{"compound": "Zr2AgNi3In2", "space_group": "P-4m2", "method": "SevenNet-0 (machine-learned potential)", "remark": "doubtful: it relaxed to a cell whose proportions differ from the given one's by over 8%", "lowest optical phonon at the zone centre (negative if imaginary) [cm⁻¹]": 36.95}
{"compound": "OsNaCsO4", "space_group": "I-4", "method": "PBEsol", "lowest optical phonon at the zone centre (negative if imaginary) [cm⁻¹]": 69.97}
{"compound": "Nb7Ta", "space_group": "I4/mmm", "method": "HSE06", "lowest optical phonon at the zone centre (negative if imaginary) [cm⁻¹]": 99.75}
{"compound": "Ga2TeS", "space_group": "R3m", "method": "rev-vdW-DF2", "lowest optical phonon at the zone centre (negative if imaginary) [cm⁻¹]": 57.34}
{"compound": "YInHf2O7", "space_group": "Imma", "method": "PBEsol", "lowest optical phonon at the zone centre (negative if imaginary) [cm⁻¹]": -111.8}
{"compound": "Sn6AgCu", "space_group": "R-3", "method": "r2SCAN", "lowest optical phonon at the zone centre (negative if imaginary) [cm⁻¹]": 34.84}
{"compound": "HfPo", "space_group": "P6_3/mmc", "method": "WC", "lowest optical phonon at the zone centre (negative if imaginary) [cm⁻¹]": 71.37}
{"compound": "Hg2MgTe3", "space_group": "P-3m1", "method": "PBEsol", "lowest optical phonon at the zone centre (negative if imaginary) [cm⁻¹]": -34.04}
{"compound": "Ti4PbSiN2", "space_group": "P-6m2", "method": "PBEsol", "lowest optical phonon at the zone centre (negative if imaginary) [cm⁻¹]": 61.72}
{"compound": "Ti3Co2Au3", "space_group": "P-62m", "method": "EAM (force field)", "lowest optical phonon at the zone centre (negative if imaginary) [cm⁻¹]": 43.84}
{"compound": "AlCu2Ag", "space_group": "P4/mmm", "method": "MACE-MPA-0 (machine-learned potential)", "lowest optical phonon at the zone centre (negative if imaginary) [cm⁻¹]": 91.17}
{"compound": "Zr3MgN", "space_group": "Pm-3m", "method": "vdW-DF-cx", "lowest optical phonon at the zone centre (negative if imaginary) [cm⁻¹]": 174.3}
{"compound": "GaZn3Zr2", "space_group": "Fmmm", "method": "MACE-MPA-0 (machine-learned potential)", "lowest optical phonon at the zone centre (negative if imaginary) [cm⁻¹]": -30.10}
{"compound": "AuY3Mg3Si2", "space_group": "P-62m", "method": "PBEsol", "lowest optical phonon at the zone centre (negative if imaginary) [cm⁻¹]": 99.04}
{"compound": "Au3Ni3Mo2", "space_group": "Pmmn", "method": "MACE-MPA-0 (machine-learned potential)", "lowest optical phonon at the zone centre (negative if imaginary) [cm⁻¹]": 49.10}
{"compound": "Cu4W", "space_group": "R-3m", "method": "PET-OMat-S (machine-learned potential)", "lowest optical phonon at the zone centre (negative if imaginary) [cm⁻¹]": 60.88}
{"compound": "AlScZnTe4", "space_group": "I-4", "method": "PET-OMAD-S (machine-learned potential)", "lowest optical phonon at the zone centre (negative if imaginary) [cm⁻¹]": 43.35}
{"compound": "PbAlTa4", "space_group": "I422", "method": "PET-OMAD-S (machine-learned potential)", "lowest optical phonon at the zone centre (negative if imaginary) [cm⁻¹]": 59.97}
{"compound": "Ga2K2As3", "space_group": "P2_1/c", "system": "[100] axis strained uniaxially by +0.75%", "method": "PBEsol", "lowest optical phonon at the zone centre (negative if imaginary) [cm⁻¹]": 27.41}
{"compound": "Ag2NiCo", "space_group": "P-6m2", "method": "EAM (force field)", "lowest optical phonon at the zone centre (negative if imaginary) [cm⁻¹]": 33.84}
{"compound": "Y2Mn3NiSi4", "space_group": "P-4m2", "method": "SevenNet-l3i5 (machine-learned potential)", "lowest optical phonon at the zone centre (negative if imaginary) [cm⁻¹]": 100.1}
{"compound": "Pb4Au3Ba2As", "space_group": "P-4m2", "method": "PBEsol", "lowest optical phonon at the zone centre (negative if imaginary) [cm⁻¹]": 17.38}
{"compound": "Ru4Pt3", "space_group": "I4/mmm", "method": "PET-OMat-S (machine-learned potential)", "lowest optical phonon at the zone centre (negative if imaginary) [cm⁻¹]": 61.74}
{"compound": "uranium disilicide (USi2)", "space_group": "P6/mmm", "method": "PET-OMat-S (machine-learned potential)", "remark": "doubtful: it relaxed to a cell whose proportions differ from the given one's by over 8%", "lowest optical phonon at the zone centre (negative if imaginary) [cm⁻¹]": 216.1}
{"compound": "AlFe3U2", "space_group": "P6_3/mmc", "method": "SevenNet-0 (machine-learned potential)", "remark": "doubtful: it relaxed to a cell whose proportions differ from the given one's by over 8%", "lowest optical phonon at the zone centre (negative if imaginary) [cm⁻¹]": 49.85}
{"compound": "PbGe6S2Se5", "space_group": "C2/m", "method": "PET-MAD-S 1.6 (machine-learned potential)", "lowest optical phonon at the zone centre (negative if imaginary) [cm⁻¹]": -101.5}
{"compound": "Ni3Fe4", "space_group": "I4/mmm", "method": "MACE-MPA-0 (machine-learned potential)", "lowest optical phonon at the zone centre (negative if imaginary) [cm⁻¹]": 115.7}
{"compound": "InCuAu4", "space_group": "F-43m", "method": "PBEsol", "lowest optical phonon at the zone centre (negative if imaginary) [cm⁻¹]": -56.49}
{"compound": "Pb2Sr3O7", "space_group": "I4/mmm", "method": "MACE-MPA-0 (machine-learned potential)", "lowest optical phonon at the zone centre (negative if imaginary) [cm⁻¹]": -85.53}
{"compound": "AlTaZr", "space_group": "P6_3/mmc", "method": "EAM (force field)", "lowest optical phonon at the zone centre (negative if imaginary) [cm⁻¹]": -57.77}
{"compound": "InAl4As4Sb", "space_group": "I-4m2", "method": "PET-OMat-S (machine-learned potential)", "lowest optical phonon at the zone centre (negative if imaginary) [cm⁻¹]": 52.25}
{"compound": "AgBiSeTe", "space_group": "R-3m", "method": "MACE-MPA-0+D3(BJ) (machine-learned potential)", "lowest optical phonon at the zone centre (negative if imaginary) [cm⁻¹]": 25.05}